With DFT-PBEsol, we obtain for Ca₂GaSi (space group Amm2) a formation energy per atom of -0.54 eV per atom.
With DFT-PBEsol, we obtain for the (100) surface of Ti₂In₅ (space group P4/mbm) (thickness t = 5.0 Å) a work function φ of 3.92 eV.
With HSE12s, we obtain for a (110) film of Sc4RhGa3 (about 9 Å thick) a work function φ of 3.88 eV.
Calculations on the (100) surface of wurtzite-derived Mg₂SbN₃ (thickness t = 15.4 Å) with DFT (r2SCAN) yield a surface energy of 1.41 J/m2.